DFT results

1. SrNi3Si2 [P63/mmc], neutral B interstitial, supercell of 36 atoms: HSE06 hybrid DFT near-Fermi-level density of states (DOS, window half-width ≈ 0.4 eV) 0.344 states/eV per atom
2. Co2Ni4Al9 [R3]: r2SCAN meta-GGA near-Fermi-level density of states (DOS, window half-width ≈ 0.4 eV) 0.432 states/eV per atom, mixing energy relative to Co2Al3 and Ni2Al3 in the P-3m1 structure -5.833 meV/atom
3. HfZrIr4Zn2 [P4/mmm], neutral Hf on the Zr site, supercell of 32 atoms: BEEF-vdW (remark: doubtful) near-Fermi-level density of states (DOS, window half-width ≈ 0.4 eV) 0.206 states/eV per atom
4. TiPt5P [P4/mmm]: DFT (PBEsol) near-Fermi-level density of states (DOS, window half-width ≈ 0.4 eV) 0.627 states/eV per atom
5. MgSc5Se6 [C2/m]: DFT (PBEsol) near-Fermi-level density of states (DOS, window half-width ≈ 0.4 eV) 0.540 states/eV per atom
6. GeSiC [P1]: DFT-LDA (remark: doubtful) near-Fermi-level density of states (DOS, window half-width ≈ 0.4 eV) 0.136 states/eV per atom
7. Hf6TiN7 [R-3], neutral Ti on the Hf site, supercell of 28 atoms: HSE06 hybrid DFT near-Fermi-level density of states (DOS, window half-width ≈ 0.4 eV) 0.297 states/eV per atom
8. Ti2ZnGa [P4/mmm], Sn substituting for Ga, 1 in every 8 substituted: HSE06 hybrid DFT near-Fermi-level density of states (DOS, window half-width ≈ 0.4 eV) 0.609 states/eV per atom
9. Bi2O2Te [I4/mmm], Cl substituting for O, 1 in every 10 substituted: DFT (PBEsol) near-Fermi-level density of states (DOS, window half-width ≈ 0.4 eV) 0.144 states/eV per atom
10. La4InGa2 [R-3m], Si substituting for In, 1 in 4: DFT (PBEsol) near-Fermi-level density of states (DOS, window half-width ≈ 0.4 eV) 0.948 states/eV per atom
11. Sn4Si4C3Ge5 [P1], As substituting for Ge (site 1 of 5), 1 in 10: DFT-LDA near-Fermi-level density of states (DOS, window half-width ≈ 0.4 eV) 0.155 states/eV per atom
12. SrCuO2 [Cmcm]: DFT (PBEsol) near-Fermi-level density of states (DOS, window half-width ≈ 0.4 eV) 0.176 states/eV per atom
13. Sc2Zn3Si [Fmmm]: HSE06 hybrid DFT near-Fermi-level density of states (DOS, window half-width ≈ 0.4 eV) 0.439 states/eV per atom
14. Mg2AuAl [Fmmm]: DFT-LDA near-Fermi-level density of states (DOS, window half-width ≈ 0.4 eV) 0.350 states/eV per atom
15. Zr4RhGa [I422], neutral O interstitial, supercell of 24 atoms: r2SCAN meta-GGA near-Fermi-level density of states (DOS, window half-width ≈ 0.4 eV) 0.951 states/eV per atom
16. Zr2TiSe3Te3 [P3m1]: SOGGA (remark: doubtful) near-Fermi-level density of states (DOS, window half-width ≈ 0.4 eV) 0.342 states/eV per atom